Computed values

- HgFr4AsP (P2_1/m, monoclinic): SCAN+rVV10 (remark: doubtful: it includes the strain energy of another functional's geometry) energy of mixing from Fr4HgP2 and Fr4HgAs2 in the R-3m structure 0.652 meV/atom
- Hg2Fr8AsP3 (Pm, monoclinic): HSE06 hybrid DFT energy of mixing from Fr4HgP2 and Fr4HgAs2 in the R-3m structure 0.519 meV/atom